Formula & System & Functional & Remark & Distance from the vacancy to the nearest Sc atom after relaxation [angstrom] & Distance from the vacancy to the nearest N atom after relaxation [angstrom] & Distance from the vacancy to the nearest Al atom after relaxation [angstrom] \\
\hline
wurtzite-phase Al₀.₆₇Sc₀.₃₃N(0001) layer between two aluminum (111) contacts held at the same potential & 8 cation planes thick, ordered alloy with zigzag chains of the rarer cation, fcc Al strained to fit the film, abrupt single-domain model, polarized from bottom to top, with one N vacancy in the outermost layer at the bottom interface, one per 55 Å², neutral cell & r2SCAN+rVV10 & not checked against measurements; an electrode reconstructed & 2.16 & 2.92 & 1.77 \\